According to r²SCAN, a substitutional aluminum impurity at the zinc site (AlZn) in orthorhombic HZnOF (Pnma, orthorhombic) (1/8 substitution) has a lattice constant a of 10.36 Å, a lattice constant b of 3.137 Å, a lattice constant c of 4.682 Å and a mean distance from the doped site to its 6 nearest neighbours of 1.875 Å.
According to r²SCAN, a substitutional phosphorus impurity at the tellurium site (PTe) in orthorhombic CdHgSeTe (Pmc2_1, orthorhombic) (doped with 25% phosphorus) has a lattice constant a of 4.405 Å, a lattice constant b of 7.671 Å, a lattice constant c of 7.280 Å, a mean distance from the doped site to its 4 nearest neighbours of 2.502 Å and a change in volume per atom of -4.526 %.
According to r²SCAN, orthorhombic tantalum germanide Ta2Ge (Pnma, orthorhombic) has a lattice constant a of 6.803 Å, a lattice constant b of 3.523 Å, a lattice constant c of 8.443 Å, a density of 14.26 g/cm³, a mean distance to the nearest neighbour of 2.612 Å and a shortest distance between two atoms of 2.580 Å.
According to r²SCAN, a substitutional rubidium impurity at the barium site (RbBa) (site 1 of 2) in orthorhombic barium tungsten oxide Ba2WO5 (Pnma, orthorhombic) (1/8 substitution) has a lattice constant a of 7.393 Å, a lattice constant b of 5.764 Å, a lattice constant c of 11.63 Å, a mean distance from the doped site to its 10 nearest neighbours of 2.920 Å and a change in volume per atom of 0.978 %.
At the r²SCAN level, a substitutional antimony impurity at the silicon site (SbSi) (next to 3 Ru, 4 Sc and 2 Ti) in monoclinic scandium titanium ruthenium silicide Sc2TiRu3Si3 (Cm, monoclinic) (1/9 substitution) shows a lattice constant a of 6.813 Å, a lattice constant b of 11.70 Å, a lattice constant c of 3.454 Å, a mean distance from the doped site to its 9 nearest neighbours of 2.752 Å and a change in volume per atom of 2.687 %.
At the r²SCAN level, hexagonal intermetallic SrMg6Au4 (P-6m2, hexagonal) shows a lattice constant a of 7.838 Å and a lattice constant c of 4.359 Å.
According to r²SCAN, hexagonal intermetallic BaRh2In (P6_3/mmc, hexagonal) has a lattice constant a of 4.640 Å, a lattice constant c of 11.11 Å, a density of 7.341 g/cm³, a mean distance to the nearest neighbour of 2.760 Å and a shortest distance between two atoms of 2.687 Å.
According to r²SCAN, monoclinic Sn3Ge3Se4Te2 (Cm, monoclinic) has a lattice constant a of 18.45 Å, a lattice constant b of 4.165 Å, a lattice constant c of 8.756 Å and a β of the conventional cell of 99.00 °.